With r2SCAN+rVV10, we obtain for TcHg$_{2}$O$_{2}$F$_{4}$ (space group C2/m, no. 12) a VB1–VB2 splitting in the spin channel of the VBM of 0.77 eV.